Calculated properties

With r²SCAN, we obtain for the (041) surface of IrPd4Cu9Ga2 [Cmmm] (remark: on (041), next to Ir) an activation barrier Ea for dissociative adsorption of CH4(g) calculated with the r2SCAN functional of 0.45 eV, an activation barrier Ea for CH4(ads) dissociation calculated with the r2SCAN functional of 0.53 eV and a r2SCAN saddle-point energy for CH4 dissociation of 0.45 eV. With r²SCAN, we obtain for the (201) surface of Zr4N5 [C2/m] (remark: on (201), C next to Zr, H to N and Zr) an activation barrier Ea for dissociative adsorption of CH4(g) calculated with the r2SCAN functional of 1.12 eV, an activation barrier Ea for CH4(ads) dissociation calculated with the r2SCAN functional of 1.31 eV and a r2SCAN saddle-point energy for CH4 dissociation of 1.12 eV. With r²SCAN, we obtain for the (1 1 0) face of Ta13Fe2 [Pnnm, no. 58] (remark: on (110), next to Ta) an activation barrier Ea for dissociative adsorption of CH4(g) calculated with the r2SCAN functional of 0.21 eV, an activation barrier Ea for CH4(ads) dissociation calculated with the r2SCAN functional of 0.50 eV, a r2SCAN saddle-point energy for CH4 dissociation of 0.21 eV and a r2SCAN energy of CH4 fragments coadsorbed on neighboring sites of -1.27 eV. With r²SCAN, we obtain for the (1 1 2) face of AcNiIrInGa [P4/nmm, no. 129] (remark: on (112), next to Ni) an activation barrier Ea for dissociative adsorption of CH4(g) calculated with the r2SCAN functional of 0.90 eV, an activation barrier Ea for CH4(ads) dissociation calculated with the r2SCAN functional of 1.10 eV and a r2SCAN saddle-point energy for CH4 dissociation of 0.90 eV. With r²SCAN, we obtain for the (1 1 4) face of ZrNi8InGa6 [P4/mmm, no. 123] (remark: on (114), C next to Zr, H to Ni and Zr) an activation barrier Ea for dissociative adsorption of CH4(g) calculated with the r2SCAN functional of 0.55 eV, an activation barrier Ea for CH4(ads) dissociation calculated with the r2SCAN functional of 0.86 eV, a r2SCAN saddle-point energy for CH4 dissociation of 0.55 eV and a r2SCAN energy of CH4 fragments coadsorbed on neighboring sites of -0.16 eV. Calculations on the (001) surface of Sr2IrVO6 [I4/m] with r²SCAN (remark: on (001), C next to Sr, H to O and Sr) yield an activation barrier Ea for dissociative adsorption of CH4(g) calculated with the r2SCAN functional of 0.50 eV, an activation barrier Ea for CH4(ads) dissociation calculated with the r2SCAN functional of 0.78 eV and a r2SCAN saddle-point energy for CH4 dissociation of 0.50 eV. With r²SCAN, we obtain for the (010) surface of CaMgSi2N4 [Pc] (remark: on (010), C next to Ca, H to Ca and N) an activation barrier Ea for dissociative adsorption of CH4(g) calculated with the r2SCAN functional of 0.55 eV, an activation barrier Ea for CH4(ads) dissociation calculated with the r2SCAN functional of 0.72 eV and a r2SCAN saddle-point energy for CH4 dissociation of 0.55 eV. With r²SCAN, we obtain for the (0 1 0) face of orthorhombic MgSiN2 [Pna2_1, no. 33] (remark: on (010), C next to Mg, H to Mg and N) an activation barrier Ea for dissociative adsorption of CH4(g) calculated with the r2SCAN functional of 0.62 eV, an activation barrier Ea for CH4(ads) dissociation calculated with the r2SCAN functional of 0.82 eV and a r2SCAN saddle-point energy for CH4 dissociation of 0.62 eV.